crystal; symmetry; system; functional; remark; result
Sn5STe4; R-3m; -; M08-HX; doubtful; theoretical min. direct gap 1.964 eV
MgMo2Pt3; P4/mmm; -; r2SCAN; -; atomic volume 15.2 Å3/atom
Ag2MgSiSe4; I-42m, No. 121; ε_[001] = -3%, uniaxial; TM; -; theoretical energy gap 1.02 eV
Pt7PdGe2; Cm, No. 8; -; SevenNet-0 (machine-learned potential); -; formation enthalpy -0.23 eV/atom